{"compound": "PdNaCsH2", "space_group": "I4mm", "system": "+1.5% biaxial strain in the (001) plane, other dimensions held", "method": "r²SCAN", "remark": "doubtful", "mean electronic relative permittivity": 6.290, "long-wavelength refractive index (mean over directions)": 2.508}
{"compound": "Ta4NiAl", "space_group": "I422", "method": "EAM (force field)", "shear modulus (Hill average) [GPa]": 48.14, "Young's modulus (Hill average) [GPa]": 130.5, "elastic constant C11 [GPa]": 232.7, "elastic constant C12 [GPa]": 167.0, "elastic constant C13 [GPa]": 110.7, "elastic constant C33 [GPa]": 166.2}
{"compound": "BiSbV2O8", "space_group": "P2", "method": "HSE", "electron effective mass [m_e]": 1.09}
{"compound": "SnHfO3", "space_group": "P21/m", "system": "on the lattice of PbHfO3", "method": "HSE06+BSE", "binding energy of the lowest direct exciton [eV]": 0.449, "energy of the lowest bright exciton [eV]": 2.708, "refractive index at 589 nm with excitons": 2.713}
{"compound": "lithium gallium disulfide (LiGaS2)", "space_group": "I-42d", "method": "rev-vdW-DF2", "elastic Debye temperature [K]": 332.7}
{"compound": "Ni7Ge", "space_group": "Fm-3m", "method": "DFT-LDA", "computed band gap [eV]": 0.00}
{"compound": "AlGa2InAs4", "space_group": "Amm2", "system": "-3% uniaxial strain along [100]", "method": "HSE", "computed smallest direct gap [eV]": 1.028, "energy relative to the unstrained cell [meV/atom]": 7.711, "uniaxial stress, positive in tension [GPa]": -3.438}
{"compound": "BeTe", "space_group": "P-3m1", "method": "rev-vdW-DF2", "volume [Å³/atom]": 23.4}